{"compound": "a-InGaZnO₄ (cooling rate 3 K/ps)", "system": "In atom (neighbours O at 2.12, 2.12, 2.13, 2.19, 2.49 and 2.52 Å; nearest metal Zn at 3.00 Å; 4.62 Å from the defect) at an O vacancy (charge +1; the missing O was bonded to 2 In and 1 Ga; nearest metals In at 2.0 Å, Ga at 2.0 Å, In at 2.1 Å, Ga at 3.3 Å and Zn at 3.5 Å)", "method": "DFT-r2SCAN", "remark": "not checked against measurements; a learned potential made the glass; it may ionize in a larger cell; this method's Ga and In couplings were 30 to 70% too small in two measured radicals; the isotropic part lacks core polarization; this form is never the stable one in HSE06", "a_iso(¹¹⁵In) [MHz]": 96.3, "¹¹⁵In hyperfine interaction along the principal axis of weakest coupling [MHz]": 94.7, "¹¹⁵In A-tensor principal value (middle by absolute value) [MHz]": 95.0, "principal ¹¹⁵In hyperfine coupling constant of greatest magnitude [MHz]": 99.1}